TPSS gives Ga2Al2NP3 in Cm (+1% biaxial strain in the (100) plane) a CBM effective mass of 0.33 m0.
EV93 predicts that trigonal ZnHg<sub>3</sub>Mg<sub>2</sub>S<sub>6</sub> in P3m1 (under 0.5 GPa pressure) has a CBM effective mass of 0.17 m0.
r²SCAN gives MgPb2SnS4 in C2/m a CBM effective mass of 0.27 m0.
HSE06 predicts that orthorhombic NbScO<sub>4</sub> in Cmmm (ε_[100] = -0.8%, uniaxial) has a CBM effective mass of 0.87 m0.
v2-sregTM gives tetragonal Y<sub>2</sub>Sr<sub>2</sub>O<sub>5</sub> in P4/mmm a CBM effective mass of 0.39 m0.
GGA-PBEsol predicts that monoclinic ordered SrZr<sub>0.5</sub>Ti<sub>0.5</sub>O<sub>3</sub> in C2/m has a CBM effective mass of 0.70 m0.
AM05 gives K2Li2HfS4 in C2/m (on the lattice of K2Li2HfSe4) (remark: doubtful) a CBM effective mass of 0.61 m0.
HSE06 gives orthorhombic BiCa<sub>8</sub>PTe<sub>4</sub>Br<sub>2</sub> in C222 a CBM effective mass of 0.36 m0.
GGA-PBEsol predicts that rhombohedral ordered Hf<sub>0.5</sub>Ti<sub>0.5</sub>NiSi in R3m (-1.5% (0001) biaxial strain) has a CBM effective mass of 0.72 m0.
GGA-PBEsol gives Li2MgSnS4 in Pc a CBM effective mass of 0.41 m0.
rVV10 predicts that orthorhombic CS<sub>2</sub> in Pbcn (remark: doubtful) has a CBM effective mass of 1.24 m0.
mBEEF gives tetragonal In<sub>3</sub>Sc<sub>4</sub>N<sub>7</sub> in I4/mmm (under 6 GPa pressure) a CBM effective mass of 0.36 m0.
PBEsol+U gives PbHfO3 in Amm2 (on the lattice of PbTiO3) a CBM effective mass of 0.29 m0.
MVS gives MgAlInGeO6 in R3 (on the lattice of MgAlInSnO6) a CBM effective mass of 0.30 m0.
HSEsol predicts that C4H8N10O8 in P-1 (at 1.5 GPa) (remark: doubtful) has a CBM effective mass of 3.88 m0.
r2SCAN+D3(BJ)-ATM gives tetragonal AlInSrS<sub>4</sub> in P4/nbm a CBM effective mass of 0.34 m0.
GGA-PBEsol gives monoclinic TaInO<sub>4</sub> (+2% biaxial strain in (010), no Poisson relaxation) a CBM effective mass of 1.01 m0.
rVV10 predicts that monoclinic C<sub>6</sub>N<sub>6</sub>O<sub>3</sub> in P2<sub>1</sub> (under 4 GPa pressure) has a CBM effective mass of 1.96 m0.
HLE16 gives rhombohedral CdB<sub>2</sub>GeO<sub>6</sub> in R-3 a CBM effective mass of 0.60 m0.
LDA gives HgBr2 in Cmc21 a CBM effective mass of 0.36 m0.
GGA-PBEsol predicts that rhombohedral Mg<sub>4</sub>Ge<sub>3</sub>Se<sub>5</sub>Te<sub>2</sub> in R3m (-2% (0001) biaxial strain) has a CBM effective mass of 0.23 m0.
PBEsol+D3(BJ) gives monoclinic C<sub>3</sub>H<sub>8</sub>ClNO<sub>4</sub> in P2<sub>1</sub>/c a CBM effective mass of 1.19 m0.
r2SCAN+D3(BJ) gives monoclinic HfSn<sub>2</sub>Se<sub>5</sub>S in Cm a CBM effective mass of 0.84 m0.
r2SCAN+rVV10 gives monoclinic Al<sub>5</sub>GaP<sub>4</sub>As<sub>2</sub> in Cm (remark: doubtful) a CBM effective mass of 0.42 m0.